Simulation summary

1. clean tantalum (110) surface, reaction SiH3(NiPr2) → SiH3* + NiPr2* (dissociative adsorption), 1.23 nm² cell: rev-vdW-DF2//r2SCAN+rVV10 (remark: r2SCAN+rVV10 missed its lab check on barriers; a barrierless path may exist; a lower path may exist; other bonds change too) ΔE‡_rev 1.44 eV
2. OH-terminated α-cristobalite SiO2(101), 4.9 single SiOH/nm², reaction O-SiH(NMe2)2* + O3 → O-SiH(NMe2)(NMeCH2-OOOH)* (oxidant's insertion; following O-H* + SiH(NMe2)3 → O-SiH(NMe2)2* + HNMe2; the grafted Si is bonded to one O of the surface), 1.63 nm² cell: HSE06-D3(BJ)//r2SCAN+rVV10 with a ωB97M-V cluster correction (remark: not checked against measurements; a higher saddle may lie on the way; one determinant describes ozone poorly; the saddle covers only a later part of the step; the saddle covers only part of the step; the saddle may be that of another motion) ΔE‡_rev 0.97 eV